1. S substituting for Ru at the Σ3 (111)[1-10] symmetric tilt grain boundary in CsCl-type RuAl, 1.62 solute atoms/nm²: RPBE (remark: not checked against measurements) minimum E_seg with respect to an equivalent bulk RuAl site (negative if bound) -1.17 eV